According to GGA-PBEsol, Na2BaNBr (P4/mmm, #123) has an atomic volume of 24.7 Å³ per atom.
At the PET-OMAD-S (machine-learned potential) level, MgGeN2 (P21/c, #14) (+1% (010) biaxial strain) shows an atomic volume of 12.5 Å³ per atom.